1. Hhfac(ads) → hfac(ads) + H(ads) on Rh(100), Hhfac: hexafluoroacetylacetone (enol), hfac: hexafluoroacetylacetonate: RPBE//rev-vdW-DF2 Ea from the adsorbed reactant 0.91 eV, apparent activation barrier, referenced to the gas-phase reactant 0.50 eV
2. Ge (Fd-3m), gallium replacing germanium at the Shockley partial of 90° character, Burgers vector 1/6⟨112⟩, line along ⟨110⟩, glide plane (111), core structure: glide set, with the single-period reconstruction, one defect per 16.1 Å of line: HSE06 on r2SCAN geometries (remark: the same calculation in r2SCAN missed its lab check in Si; an electronic state is unsure) dislocation binding energy for a Fermi level 0.04 eV above the valence band maximum, positive if attractive 0.25 eV, dislocation binding energy for a Fermi level 0.61 eV above the valence band maximum, positive if attractive 0.25 eV
3. hydroxylated (-111) surface of monoclinic HfO2 with 2.3 terminal OH/nm² and 2.3 bridging OH/nm², band of the symmetric C-H stretch of CH3 bonded to C (mixed with the symmetric C-H stretch of CH2 bonded to two C; one mode per cell) at the reacting site after the step O-H* + Si(nPr)Cl3 → O-Si(nPr)Cl2* + HCl, 1.3 nm² cell: DFT (PBEsol) (remark: not checked against measurements; the product may have lower forms) surface-normal component of the infrared intensity per cell 20 km/mol
4. a-SiO2 with 4.1 surface OH sites per nm², band of the Si-O stretch of OH bonded to Si (mixed with the bend of OH bonded to Si; motion of the slab's own bonds; the higher in wavenumber of 2 such; one mode per cell) at the reacting site after the step O-H* + SiCl4 → O-SiCl3* + HCl, 1.5 nm² cell: r2SCAN+rVV10 (remark: such values missed their lab check in r2SCAN+rVV10; one small patch, and a learned potential made the glass; the product may have lower forms; less sure, as it couples to atoms that were held) wave number (harmonic) 950 cm⁻¹
5. amorphous ternary oxide containing gallium and zinc in a mole ratio of 1 to 2, O atom (bonded to 2 Ga and 1 Zn; 2.88 Å from the defect) at an O vacancy holding two H (charge +2; as one H on metal and a hydroxyl; the missing O was bonded to 4 Zn; nearest metals Zn at 1.8 Å, Zn at 1.9 Å, Zn at 2.1 Å, Zn at 2.4 Å and Zn at 3.4 Å): HSE06 on r2SCAN geometries (remark: such values missed their lab check; a learned potential made the glass) nuclear quadrupole coupling constant C_Q of ¹⁷O 5.68 MHz
6. aqueous reaction of water with the MoO3 model cluster MoO2(OH)-OMoO2OH that breaks the Mo–O bond, 6 further explicit waters, in pure water, hydrolysis: LC-ωPBE-D3(BJ)/SMD//B3LYP-D4 (remark: this method missed its lab check; the change with temperature is unreliable; the metal has fewer neighbors than in many solids, so may react far more easily than its film; the metal may hold too few waters; ωB97M-V's barriers on metals are below measured ones; forms with a further bridge, which can be much lower, were left out) base-10 logarithm of the per-bond Eyring rate (s⁻¹) in neat water at 80 °C 4.7, base-10 logarithm of the per-bond Eyring rate (s⁻¹) in neat water at 160 °C 6.1
7. K-for-Ti substitution in amorphous Ti38B25N37, mean over sites: r2SCAN meta-GGA (remark: not checked against measurements; a learned potential made the glass; only 1 site gave a value; sites were chosen for an easy hop of the host's atom) migration barrier into a neighboring Ti vacancy 0.20 eV
8. (0001) face of beta-Si3N4 carrying 6.0 NH2 sites and 6.0 NH sites per nm², band of the symmetric N-H stretch of NH2 bonded to Si (one mode per cell) at the reacting site after the step N-H* + Hf(NMe2)4 → N-Hf(NMe2)3* + HNMe2, 1.5 nm² cell: DFT (PBEsol) (remark: not checked against measurements; the product may have lower forms; rough, from few k-points) in-plane IR intensity per cell (x + y) 14 km/mol
9. HfZrO4 (Pc), C on O's site, on the O site with 1 Hf + 2 Zr neighbours at a mean 2.11 Å, net spin 1 μB at charge +1 and 0 μB at charge 0, in a metastable form at charge +1: DD-r2SCAN (remark: one charge is never the lowest (negative U)) (+/0) charge transition level above the VBM 3.44 eV, (+/0) charge transition level below the CBM 2.90 eV
10. AlN (P63mc), ordered alloy formed by replacing 1 out of every 8 Al atoms with B, wurtzite structure, neutral Al7BN8 cell of symmetry P3m1, in tension along [0001], other stresses relaxed: r2SCAN meta-GGA (remark: the structure may change to another form before the highest stress) ε_trans (⊥ load, ⊥ [2-1-10]) at ε_axial = +11.6% -1.5 %, ε_trans (⊥ load, ⊥ [2-1-10]) at ε_axial = +12.8% -1.5 %, ε_trans (⊥ load, ⊥ [2-1-10]) at ε_axial = +13.4% -1.5 %, ε_trans (⊥ load, ⊥ [2-1-10]) at ε_axial = +13.8% -1.5 %, ε_trans (⊥ load, ⊥ [2-1-10]) at ε_axial = +14.1% -1.7 %
11. single Al adatom on a suspended Sb monolayer with the buckled hexagonal structure: dielectric-dependent range-separated hybrid r2SCAN (remark: such values missed their lab check) (+/0) charge transition level above the VBM 0.40 eV, (+/0) charge transition level below the CBM 2.13 eV, (+1/0) charge transition level relative to the vacuum level -5.23 eV, (0/−) charge transition level above the VBM 1.73 eV, (0/−) charge transition level below the CBM 0.80 eV, (0/-1) charge transition level relative to the vacuum level -3.90 eV
12. reaction MoH2(Cp)* → MoH(Cp)* + H* on Mo(321): harmonic transition-state theory on r2SCAN+rVV10//rev-vdW-DF2 (remark: the same calculation in rev-vdW-DF2 missed its lab check on barriers) log₁₀ of the forward rate constant kf (s⁻¹) at 200 °C 10.4, log₁₀ of the forward rate constant kf (s⁻¹) at 300 °C 10.9, log₁₀ of the forward rate constant kf (s⁻¹) at 400 °C 11.3, 300 °C reverse rate constant per site at unit coverages, log10(k/s⁻¹) 9.2
13. 4H-SiC (P63mc), Ag on Si's site, 4H polytype, charge 0, spin 3/2, on the hexagonal site of Si, about C3v symmetry, nucleus: Ag with 4 C at 2.14 to 2.15 Å, part of the defect and with the most spin: DD-PBE0 on HSE06 geometries (remark: transition-metal guests' couplings missed their lab check; the orbital term is left out, and may be large) ¹⁰⁷Ag dipolar hyperfine coupling T (A∥ = a_iso + 2T) -0.02 MHz
14. a-In2O3, O atom (bonded to 4 In at 2.13 to 2.27 Å), defect-free, quenched sample 5: r2SCAN meta-GGA (remark: such values missed their lab check; a learned potential made the glass) nuclear quadrupole coupling constant C_Q of ¹⁷O 1.72 MHz, EFG asymmetry parameter η 0.71
15. unmodified RuO2 (110) surface, ordered monolayer of the thiol C8H18S (R-SH → RS* + H*, R = octyl, H* on a surface anion): BEEF-vdW on rev-vdW-DF2 geometries (remark: not checked against measurements; r2SCAN+rVV10's magnetism here may be an artefact; a small difference, which magnifies errors; at one density or more, without spin, though the layer may be magnetic) reaction energy per additional molecule as coverage goes from 2.55 to 3.40 nm⁻² (negative if favourable) -1.6 eV
16. sphalerite-type AlN with Sr and Ti occupying 16.7% and 16.7% of the cation sublattice, respectively, stress-free, one quasi-random Al32Sr8Ti8N48 cell: r2SCAN+rVV10 unit-cell volume per cation site 24.12 Å^3